First-principles data

BeCd3TeS3 (Amm2) (on the lattice of BeHg3TeS3) was studied in HSE06 hybrid DFT, where its energy at which optical absorption first reaches 10 per micrometre equals 3.649 eV, its reflectance (589 nm) equals 18.61 %, its 589 nm refractive index equals 2.517, its extinction coefficient k at 589 nm equals 0.028, its 193 nm refractive index equals 2.635 and its extinction coefficient k at 193 nm equals 1.529.

Na3LaSe3 (R-3) was studied in r2SCANh, where its energy at which optical absorption first reaches 10 per micrometre equals 4.001 eV, its reflectance (589 nm) equals 14.22 %, its 589 nm refractive index equals 2.211, its extinction coefficient k at 589 nm equals 0.000, its 193 nm refractive index equals 2.150 and its extinction coefficient k at 193 nm equals 1.381.

Within DSH, Cu2AlBS4 (P1) is found to have an energy at which optical absorption first reaches 10 per micrometre of 3.257 eV, a reflectance (589 nm) of 22.42 %, a 589 nm refractive index of 2.799, an extinction coefficient k at 589 nm of 0.010, a 193 nm refractive index of 2.641 and an extinction coefficient k at 193 nm of 1.398.

Within TM, ε-Bi2O3 (uniaxially strained by +2% along [100]) is found to have an energy at which optical absorption first reaches 10 per micrometre of 3.167 eV, a reflectance (589 nm) of 19.98 %, a 589 nm refractive index of 2.617, an extinction coefficient k at 589 nm of 0.000, a 193 nm refractive index of 2.027 and an extinction coefficient k at 193 nm of 1.733. In the lab, unstrained Bi2O3 (P21/c) shows a refractive index of 2.45 (at 589 nm).

Within HSE06 hybrid DFT, TiK2Br6 (I4/m) is found to have an energy at which optical absorption first reaches 10 per micrometre of 3.060 eV, a reflectance (589 nm) of 12.33 %, a 589 nm refractive index of 2.083, an extinction coefficient k at 589 nm of 0.000, a 193 nm refractive index of 2.194 and an extinction coefficient k at 193 nm of 0.505.

CuNaSe (Cmme) (+2% equibiaxial strain in (001), other strain components zero) was studied in r2SCAN meta-GGA (remark: doubtful: it relaxed to a cell whose proportions differ from the given one's by over 8%), where its energy at which optical absorption first reaches 10 per micrometre equals 3.224 eV, its reflectance (589 nm) equals 16.79 %, its 589 nm refractive index equals 2.389, its extinction coefficient k at 589 nm equals 0.000, its 193 nm refractive index equals 1.479 and its extinction coefficient k at 193 nm equals 1.398.

Within r2SCAN+D3(BJ), TiSn4S4Se6 (P3m1) is found to have an energy at which optical absorption first reaches 10 per micrometre of 1.873 eV, a reflectance (589 nm) of 32.16 %, a 589 nm refractive index of 3.438, an extinction coefficient k at 589 nm of 0.759, a 193 nm refractive index of 2.183 and an extinction coefficient k at 193 nm of 2.516.

Within LAK, PbN3Br (P21/m) (lattice fixed to that of PbN3Cl) is found to have an energy at which optical absorption first reaches 10 per micrometre of 3.528 eV, a reflectance (589 nm) of 18.99 %, a 589 nm refractive index of 2.545, an extinction coefficient k at 589 nm of 0.000, a 193 nm refractive index of 1.843 and an extinction coefficient k at 193 nm of 1.731.

Within HSE12, chalcopyrite MgGeP2 is found to have an energy at which optical absorption first reaches 10 per micrometre of 3.117 eV, a reflectance (589 nm) of 26.20 %, a 589 nm refractive index of 3.097, an extinction coefficient k at 589 nm of 0.000, a 193 nm refractive index of 2.145 and an extinction coefficient k at 193 nm of 2.543.

Within r2SCAN meta-GGA, Bi2SbS2 (C2/m) is found to have an energy at which optical absorption first reaches 10 per micrometre of 1.286 eV, a reflectance (589 nm) of 41.34 %, a 589 nm refractive index of 4.314, an extinction coefficient k at 589 nm of 1.086, a 193 nm refractive index of 0.847 and an extinction coefficient k at 193 nm of 2.005.

Within HSE06 hybrid DFT, zinc blende MgSe (-3% (001) biaxial strain) is found to have an energy at which optical absorption first reaches 10 per micrometre of 4.918 eV, a reflectance (589 nm) of 13.13 %, a 589 nm refractive index of 2.136, an extinction coefficient k at 589 nm of 0.000, a 193 nm refractive index of 3.020 and an extinction coefficient k at 193 nm of 1.554. When unstrained MgSe (phase not stated) is measured, the refractive index is 2.48 (at 589 nm).

ZnCd3S3Se (Amm2) was studied in HSE06 hybrid DFT, where its energy at which optical absorption first reaches 10 per micrometre equals 3.362 eV, its reflectance (589 nm) equals 21.29 %, its 589 nm refractive index equals 2.710, its extinction coefficient k at 589 nm equals 0.082, its 193 nm refractive index equals 2.923 and its extinction coefficient k at 193 nm equals 1.497.

Pd2TiZrSi2 (R3m) (+1.6% (11-20) biaxial strain) was studied in r2SCAN meta-GGA, where its energy at which optical absorption first reaches 10 per micrometre equals 1.606 eV, its reflectance (589 nm) equals 56.42 %, its 589 nm refractive index equals 5.604, its extinction coefficient k at 589 nm equals 2.798, its 193 nm refractive index equals 1.679 and its extinction coefficient k at 193 nm equals 2.674.

ZnPb2Ge2O7 (P-421m) was studied in r2SCAN meta-GGA, where its energy at which optical absorption first reaches 10 per micrometre equals 4.175 eV, its reflectance (589 nm) equals 12.55 %, its 589 nm refractive index equals 2.097, its extinction coefficient k at 589 nm equals 0.000, its 193 nm refractive index equals 1.859 and its extinction coefficient k at 193 nm equals 1.184.

InAl5SbAs5 (P3m1) (at 2 GPa) was studied in PBE0, where its energy at which optical absorption first reaches 10 per micrometre equals 3.725 eV, its reflectance (589 nm) equals 25.15 %, its 589 nm refractive index equals 3.012, its extinction coefficient k at 589 nm equals 0.002, its 193 nm refractive index equals 2.164 and its extinction coefficient k at 193 nm equals 2.953.

Within HSE06 hybrid DFT, Ag2CaSiS4 (Pmn21) is found to have an energy at which optical absorption first reaches 10 per micrometre of 4.152 eV, a reflectance (589 nm) of 16.11 %, a 589 nm refractive index of 2.341, an extinction coefficient k at 589 nm of 0.000, a 193 nm refractive index of 2.233 and an extinction coefficient k at 193 nm of 1.309.

Within rev-vdW-DF2, Pt3MnO8 (R-3m) is found to have an energy at which optical absorption first reaches 10 per micrometre of 2.025 eV, a reflectance (589 nm) of 33.83 %, a 589 nm refractive index of 3.679, an extinction coefficient k at 589 nm of 0.589, a 193 nm refractive index of 1.845 and an extinction coefficient k at 193 nm of 1.623.

Within r2SCAN meta-GGA, chalcopyrite GaCuSe2 (-1.6% (110) biaxial strain) is found to have an energy at which optical absorption first reaches 10 per micrometre of 1.927 eV, a reflectance (589 nm) of 34.28 %, a 589 nm refractive index of 3.611, an extinction coefficient k at 589 nm of 0.847, a 193 nm refractive index of 2.134 and an extinction coefficient k at 193 nm of 2.087. In experiments on unstrained GaCuSe2 (I-42d), the refractive index is 2.97 (single crystal, at 810 nm).

Within DFT (PBEsol), Sb2SeO6 (Ccce) is found to have an energy at which optical absorption first reaches 10 per micrometre of 2.591 eV, a reflectance (589 nm) of 24.94 %, a 589 nm refractive index of 2.995, an extinction coefficient k at 589 nm of 0.013, a 193 nm refractive index of 1.873 and an extinction coefficient k at 193 nm of 1.851.

Within HSE06 hybrid DFT, Zn2Hg3S5 (I-4m2) is found to have an energy at which optical absorption first reaches 10 per micrometre of 2.691 eV, a reflectance (589 nm) of 22.73 %, a 589 nm refractive index of 2.770, an extinction coefficient k at 589 nm of 0.354, a 193 nm refractive index of 2.723 and an extinction coefficient k at 193 nm of 1.042.

Ba2OTe (P4/nmm) (-3% biaxial strain in the (001) plane, other dimensions held) was studied in r2SCAN meta-GGA, where its energy at which optical absorption first reaches 10 per micrometre equals 3.231 eV, its reflectance (589 nm) equals 18.32 %, its 589 nm refractive index equals 2.496, its extinction coefficient k at 589 nm equals 0.006, its 193 nm refractive index equals 2.162 and its extinction coefficient k at 193 nm equals 1.641.

Within SCAN+rVV10, Ti2SiGeO8 (I-4m2) is found to have an energy at which optical absorption first reaches 10 per micrometre of 3.555 eV, a reflectance (589 nm) of 17.70 %, a 589 nm refractive index of 2.453, an extinction coefficient k at 589 nm of 0.000, a 193 nm refractive index of 1.888 and an extinction coefficient k at 193 nm of 1.451.

Hf2SiGeO8 (I-4m2) was studied in SCAN+rVV10, where its energy at which optical absorption first reaches 10 per micrometre equals 6.269 eV, its reflectance (589 nm) equals 10.88 %, its 589 nm refractive index equals 1.985, its extinction coefficient k at 589 nm equals 0.000, its 193 nm refractive index equals 2.887 and its extinction coefficient k at 193 nm equals 0.349.

Within r2SCAN meta-GGA, CdMgTe2 (Amm2) (uniaxially strained by +3% along [010]) is found to have an energy at which optical absorption first reaches 10 per micrometre of 2.805 eV, a reflectance (589 nm) of 22.56 %, a 589 nm refractive index of 2.797, an extinction coefficient k at 589 nm of 0.174, a 193 nm refractive index of 1.720 and an extinction coefficient k at 193 nm of 2.487.

Within rev-vdW-DF2, SiH4 (C2/c) is found to have an energy at which optical absorption first reaches 10 per micrometre of 6.615 eV, a reflectance (589 nm) of 6.427 %, a 589 nm refractive index of 1.679, an extinction coefficient k at 589 nm of 0.000, a 193 nm refractive index of 2.498 and an extinction coefficient k at 193 nm of 0.045.

SrLi2GeSe4 (I-42m) was studied in GAM, where its energy at which optical absorption first reaches 10 per micrometre equals 2.986 eV, its reflectance (589 nm) equals 21.82 %, its 589 nm refractive index equals 2.753, its extinction coefficient k at 589 nm equals 0.010, its 193 nm refractive index equals 1.956 and its extinction coefficient k at 193 nm equals 1.983.

4H-SnS2 (P63mc) was studied in r2SCAN meta-GGA, where its energy at which optical absorption first reaches 10 per micrometre equals 3.111 eV, its reflectance (589 nm) equals 23.96 %, its 589 nm refractive index equals 2.918, its extinction coefficient k at 589 nm equals 0.012, its 193 nm refractive index equals 2.589 and its extinction coefficient k at 193 nm equals 2.241. Measurements on SnS2 (P-3m1) find a refractive index of 2.85 (at 589 nm, middle principal value).

HfSn3S3Se5 (P3m1) (+2% equibiaxial strain in (0001), other strain components zero) was studied in HLE17, where its energy at which optical absorption first reaches 10 per micrometre equals 1.933 eV, its reflectance (589 nm) equals 32.17 %, its 589 nm refractive index equals 3.485, its extinction coefficient k at 589 nm equals 0.659, its 193 nm refractive index equals 1.972 and its extinction coefficient k at 193 nm equals 2.077.

Cu2BeGeS4 (I-4) (-1.5% (001) biaxial strain) was studied in evGW@r2SCAN, where its energy at which optical absorption first reaches 10 per micrometre equals 3.004 eV, its reflectance (589 nm) equals 22.85 %, its 589 nm refractive index equals 2.831, its extinction coefficient k at 589 nm equals 0.000, its 193 nm refractive index equals 2.974 and its extinction coefficient k at 193 nm equals 1.322.

SnGe3SSe3 (I4mm) was studied in BLYP, where its energy at which optical absorption first reaches 10 per micrometre equals 1.276 eV, its reflectance (589 nm) equals 60.87 %, its 589 nm refractive index equals 4.636, its extinction coefficient k at 589 nm equals 3.952, its 193 nm refractive index equals 0.575 and its extinction coefficient k at 193 nm equals 1.593.

Within r2SCAN meta-GGA, Hg2Mg2S3Te (Cm) is found to have an energy at which optical absorption first reaches 10 per micrometre of 2.227 eV, a reflectance (589 nm) of 22.47 %, a 589 nm refractive index of 2.735, an extinction coefficient k at 589 nm of 0.399, a 193 nm refractive index of 2.239 and an extinction coefficient k at 193 nm of 1.541.

Hf2TeSH2Br2 (Pm) was studied in rev-vdW-DF2, where its energy at which optical absorption first reaches 10 per micrometre equals 1.995 eV, its reflectance (589 nm) equals 33.24 %, its 589 nm refractive index equals 3.582, its extinction coefficient k at 589 nm equals 0.682, its 193 nm refractive index equals 2.054 and its extinction coefficient k at 193 nm equals 2.077.